crystal & space group & system & experiment & method & remark & result \\
\hline
TiWCo2Ge2(1 1 0) surface & No. 122 & - & - & DFT (r2SCAN) & on (110), N next to Co and Ti, H to Co and W & E_ads(dissociated NH3, adjacent fragments, r2SCAN) -1.79 eV \\
PbGeO4 & No. 88 & - & - & hybrid DFT (HSE06) & - & calculated band gap 1.16 eV \\
B2 RhAl & Pm-3m & (211) surface & - & DFT (r2SCAN) & - & E_vac − E_F 4.64 eV \\
SrCdPF & No. 129 & - & - & r2SCAN+rVV10 & - & total magnetic moment per atom 0.00 Bohr magnetons per atom \\
Ra4BaO5 & I4/m & - & - & r2SCAN+rVV10 & - & incompressibility 72 GPa \\
Mg2Zr3N5(0 0 1) surface & No. 139 & - & - & DFT (PBEsol) & - & surface energy σ 1.12 J m⁻² \\
Ca4NiAu7 & Pm & - & - & DFT (r2SCAN) & - & shear modulus G 19 GPa; Young's modulus E 52 GPa \\
Cs2Cd2O3 & No. 12 & - & - & r2SCANh & - & total magnetic moment per atom 0.00 Bohr magnetons per atom \\
TaPd12 & Im-3 & (100) surface & - & DFT (r2SCAN) & - & surface energy σ 1.72 J m⁻² \\
BaPdPt2 & No. 194 & element: Pd & - & r2SCAN, initial state alone & - & mean initial-state E_B(Pd 3d5/2) 334.92 eV; largest initial-state Pd 3d5/2 core-level shift between any two sites 0.55 eV \\
Ti3CN & No. 151 & - & - & DFT (r2SCAN) & - & mean atomic volume 11.7 A^3/atom \\
ordered Mg0.25Hg0.75Se & No. 215 & - & - & hybrid DFT (HSE06) & - & calculated smallest direct gap 0.76 eV; calculated E_gap with SO coupling 0.64 eV \\
Ca2Ta(PO4)3 & No. 70 & - & - & DFT (r2SCAN) & - & mean atomic volume 11.2 A^3/atom \\
RuO2 (ruthenium(IV) oxide) & No. 205 & - & RuO2 (P42/mnm): cohesive energy 5.02 eV per atom (heats of formation); RuO2 (tetragonal, P42/mnm): density 7.05 g/cm³ (298 K) & DFT (r2SCAN) & - & ρ 7.76 g/cm3; formation energy with respect to competing phases 74 meV/atom; crystal binding energy relative to isolated atoms 5.11 eV atom⁻¹; density of states at the Fermi level 0.41 per eV per atom \\
CuAlSi2P4 & No. 82 & - & - & DFT (r2SCAN) & - & ρ 3.05 g/cm3; formation energy with respect to competing phases -9 meV/atom; crystal binding energy relative to isolated atoms 4.21 eV atom⁻¹ \\
niningerite (magnesium sulfide) & - & - & electronic permittivity 5.1 (rock salt) & DFT (r2SCAN) & - & ε_∞ (r2SCAN) 4.91 \\
beta-Zn2V2O7 & C2/m & - & - & r2SCANh & - & calculated band gap 3.37 eV \\
CaPaF6 & Fm-3m & - & - & DFT (r2SCAN) & the magnetic order is undecided & total magnetic moment per atom 0.12 Bohr magnetons per atom \\
NaNbF6 (sodium hexafluoroniobate) & No. 148 & (0001) facet & - & DD-RSH-CAM, as a correction to r2SCAN+rVV10 & - & DD-RSH-CAM ionization potential 15.54 eV; E_vac − E_CBM (DD-RSH-CAM) 3.52 eV \\
Co2P (dicobalt phosphide) & No. 225 & - & - & DFT (r2SCAN) & - & shear modulus G 125 GPa; Young's modulus E 320 GPa \\
TiRu3 & Pm-3m & (211) surface & - & DFT (r2SCAN) & - & surface energy σ 2.59 J m⁻² \\
Bi10MnTe7 & No. 12 & - & - & r2SCAN+rVV10 & - & maximum local magnetic moment 4.50 μB; magnetization 0.00 T; unsigned degree of spin polarisation at E_F 0.00 %; energetic preference for ferromagnetism over the lowest-lying alternative ordering -17 meV per magnetic atom \\
YMgInS4 & No. 91 & F at the S position & - & the study of a defect in HSE06 (with r2SCAN+rVV10's lattice and size correction) & - & fluorine donor binding energy below the conduction band edge with the HSE06 hybrid functional 0.69 eV; acceptor transition level of the defect above the valence band maximum (HSE06) 2.71 eV; HSE06 energy separation between the deepest defect level and the nearest band edge 0.69 eV \\
hexagonal beryllium nitride & - & Cu interstitial defect & - & the study of a defect (r2SCAN, against HSE06's band edges, with one trapped carrier's self-interaction removed) & - & E_form (mid-gap Fermi level, growth conditions favoring the defect) 5.94 eV; Cu_i formation energy (E_F at midgap, elemental Cu reference) 5.94 eV \\